Q: What does r²SCAN give for AcAl3 in P63/mmc, no. 194?
A: The average energy of a set of vacancies is 1.98 eV.